{"formula": "F(ads) on the Ru (10-10) facet", "case": "1.4 fluorine atoms per square nanometre, energetically most favourable site", "xc": "RPBE on rescaled rev-vdW-DF2 geometries", "remark": "the same calculation in rev-vdW-DF2 missed its lab check on pure metals", "F adsorption energy, reference gaseous HF minus one-half H2, negative = exothermic [eV]": -0.40}